DFT results

the ZrSSe-on-GaSe bilayer, AbbA CaB stacked, with the ZrSSe layer ordered S-Zr-Se upward (registry given bottom first, anions in caps, strained to a shared lattice constant a) was studied in LDA (remark: not checked against measurements), where its interlayer sliding energy relative to the AbbA BcA registry equals 23.23 meV per unit cell, its vdW gap d_vdW (atomic plane to atomic plane) equals 3.036 Å, its potential step (top vacuum minus bottom vacuum) equals -67.5 mV, its rigid-layer shear (C) mode frequency equals 10.1 cm^-1 and its out-of-plane rigid-layer mode frequency equals 28.5 cm^-1.